{"compound": "GeSi4", "space_group": "C2/m", "system": "(100) surface, 11.3 Å film, hydrogen-capped", "method": "rSCAN", "remark": "doubtful: it includes the strain energy of another functional's geometry", "surface formation energy with respect to the bulk and H₂ molecules [J/m²]": 0.236}